## bare Cu(100) substrate, ordered monolayer of the carboxylic acid C3H6O2 (R-COOH → RCOO* + ½ H2, R = ethyl), 5.26 × 10¹⁴ molecules/cm², 2 per cell
optB88-vdW on rev-vdW-DF2 geometries results
remark: not checked against measurements; noisy by about 0.05 eV
Φ_bare: 4.83 eV

## bare Mo(110) substrate, ordered monolayer of the carboxylic acid C13H23F3O2 (R-COOH → RCOO* + ½ H2, R = 12,12,12-trifluorododecyl), 4.77 × 10¹⁴ molecules/cm², 1 per cell
optB88-vdW on rev-vdW-DF2 geometries results
remark: not checked against measurements; noisy by about 0.05 eV
Φ_bare: 4.85 eV